First-principles data

Hf₂TiN₄ (Pnma) was studied in r²SCAN, where its volume equals 10.7 Å³ per atom.